Q: What does HSE06 (relaxed in HSE06) give for interstitially incorporated H in amorphous In–Ga–Sn–Zn–O (atomic ratio In:Ga:Sn:Zn = 2:1:1:2) (mean over samples, Fermi level at the conduction band minimum, against ½H2) (remark: a learned potential made the glass; the activation energy is too high, to judge by measurements on In-Ga-Zn oxides)?
A: The sum of the lowest formation energy and the long-range migration barrier, charge +1 is 0.19 eV.

Q: What does r2SCAN+rVV10 give for the etch step (*N)2(*NH)SiF + HF(g) + HF(g) → (*N)2SiF2···*NH2 + HF(g) (HF adding across the Si-N back bond (to *NH), with a second HF as the proton's relay) on amorphous Si3N4 with 4.3 F and 4.3 NH per nm² (at the Si that starts bonded to F at 1.59, N at 1.69, N at 1.80 and N at 1.84 Å, 1.16 nm² cell) (remark: one patch of a glass that a learned potential made; one site of one small amorphous model; the surface is metastable, as it has a lower form)?
A: The E$_{HOMO}$ (slab, before reaction, vs. vacuum) is -6.24 eV and the energy of the lowest unoccupied state of the initial slab, referenced to vacuum is -2.20 eV.

Task: estimate the r2SCAN+rVV10 result for the reaction Si-H* + Ga(NMe2)3 → Si-Ga(NMe2)2* + HNMe2 (ligand exchange on a hydrogen-ended surface) on Si(100)-(2×1), with one H on each dimer atom (1.18 nm² cell).
Answer: saddle-point distance R(H···N) of the bond formed in the reaction 1.28 angstrom, saddle-point distance R(Ga···Si) of the bond formed in the reaction 3.80 angstrom, TS bond length of the scissile Si-H bond 1.86 angstrom, TS bond length of the scissile Ga-N bond 1.91 angstrom and lower bound on the magnitude of the unstable-mode frequency at the transition state 835 cm⁻¹

Q: What does ωB97M-V/SMD//B3LYP-D4 with no outer waters give for the aqueous equilibrium [Pb(C2H4NO2)(H2O)3]⁺ + C2H4NO2⁻ ⇌ [Pb(C2H4NO2)2] + 3 H2O (ligand, in any protonation state: glycinate) (remark: this method missed its lab check; the method's mean absolute error on like measurements is 9.3 log units)?
A: The log10 K$_{assoc}$ at T = 25 °C is 10.0 and the Δ$_{r}$G° at 25 °C is -57.3 kJ mol⁻¹.

Q: What does rev-vdW-DF2 give for the reaction MoCp(CO)2(NO)* → MoCp(CO)2* + NO* on Mo(321) precovered with 1.8 (Cp) per nm² (1.67 nm² cell) (remark: this method missed its lab check on clean surfaces' barriers; an adsorbed state may be short-lived; the saddle has no imaginary mode on a rigid slab)?
A: The transition-state energy relative to the adsorbed reactant is 1.02 eV.

Task: estimate the GGA-PBEsol result for GaSb (space group F-43m) (in shear on (110) along [1-10], other stresses relaxed).
Answer: shear stress based on instantaneous area at a shear strain γ of 1.4% 0.31 GPa, shear stress based on instantaneous area at a shear strain γ of 3.5% 0.77 GPa, shear stress based on instantaneous area at a shear strain γ of 7% 1.50 GPa, shear stress based on instantaneous area at a shear strain γ of 10.5% 2.18 GPa, shear stress based on instantaneous area at a shear strain γ of 14% 2.75 GPa and shear stress based on instantaneous area at a shear strain γ of 17.5% 3.19 GPa

Task: estimate the r²SCAN result for Sc on Hf's site next to interstitial H in HfO2 (space group Pca21) (in its lowest form at each charge) (remark: not checked against measurements).
Answer: relaxation volume for q = -2, E$_{F}$ at the VBM 4.7 Å³, trace of the relaxation volume tensor for q = -2, E$_{F}$ at the CBM 1.1 Å³, dΔE_f/dε for (001) in-plane biaxial strain (positive in tension), q = -2, ε$_{F}$ = 0 at the VBM -28 meV/% and ∂E$_{form}$/∂ε for [100] uniaxial loading with free lateral relaxation, tensile strain positive, charge -2, Fermi energy at the VBM 51 meV/%

Q: What does LAK on r2SCAN geometries give for an In atom (bonded to 5 O; 3.22 Å from the defect) at interstitial H (charge +1; as a hydroxyl; nearest metals Ga at 2.4 Å, In at 2.6 Å, Ga at 2.7 Å, In at 2.7 Å and Ga at 2.8 Å) in amorphous indium-gallium oxide (2:1 In:Ga) (remark: such values missed their lab check, which had only other elements; a learned potential made the glass)?
A: The ¹¹⁵In quadrupole coupling C_Q (eQV_zz/h) is 336 MHz.

Q: What does RPBE give for Zn_2 on clean β-Mo$_{2}$N(001) (lowest form found, unreacted with the surface) (remark: the same calculation in r2SCAN+rVV10 missed its lab check)?
A: The E$_{b}$/n relative to isolated adatoms (positive = attractive) is -0.19 eV, the detachment energy of one atom to an isolated adatom is -0.38 eV, the energy per atom relative to the bulk metal is 0.10 eV and the E$_{bind}$ per atom, free-atom reference (positive = stable) is 0.64 eV.

Task: estimate the BEEF-vdW on rev-vdW-DF2 geometries result for an ordered monolayer of the sulfonic acid C18H38O3S (R-SO3H → RSO3* + H*, R = octadecyl, H* on a surface anion) on Al$_{2}$O$_{3}$(1$\bar{1}$02) (α phase, clean surface) (4.11 molecules per nm², 1 per cell) (remark: not checked against measurements).
Answer: SAM formation energy per molecule vs the unfunctionalized surface and gas-phase precursor (negative if exothermic) -3.95 eV

Q: What does HSE give for silicon at the zirconium position paired with magnesium at the zirconium position in monoclinic zirconium(IV) oxide (charge -1, spin 1/2, about C1 symmetry) (remark: this charge is never the stable one)?
A: The total spin population on the Mg atoms is 0.00 electrons, the total spin population on the O atoms is 1.03 electrons, the total spin population on the Si atoms is 0.00 electrons and the total spin population on the Zr atoms is -0.03 electrons.

Task: estimate the LAK on r2SCAN geometries result for an O atom (bonded to 2 In and 1 Ga; 3.31 Å from the defect) at an O vacancy with one H 2.2 Å away (charge -1; as H on metal; the missing O was bonded to 4 In; the metals nearest to the vacant site are In at 1.8 Å, In at 2.0 Å, In at 2.4 Å, In at 2.6 Å and In at 3.7 Å) in amorphous oxide with a metal composition of In:Ga:Zn = 3:1:1 (remark: such values missed their lab check; a learned potential made the glass; it may ionize in a larger cell; metals trap two of the electrons, and in HSE06 such forms are almost never as stable as charge +1).
Answer: ¹⁷O quadrupolar coupling constant C_Q 4.15 MHz